First-principles data

MgSn(PO4)2 (C2/m, no. 12), absolute temperature 300 K; DFT-r2SCAN; median free path (heat carriers) 28 nm; median speed (heat carriers) 3.5 km/s; median lifetime (heat carriers) 8.2 ps